First-principles data

[PBE surface energies in the Wulff construction] RhMg (B2) structure at a richness in magnesium of 0.97: share of {100} facets = 100 %
[PBE surface energies in the Wulff construction] SnMg2 (C1) structure at a richness in magnesium of 0.7: share of {100} facets = 0.000 %
[PBE surface energies in the Wulff construction] AuIn2 (C1) structure at a richness in indium of 0.8: share of {100} facets = 12.4 %
[VASP (PBEsol)] YZn (B2) structure at a richness in zinc of 1: share of {100} facets = 13.2 %, mean work function = 3.50 eV, mean surface stress = 0.717 N/m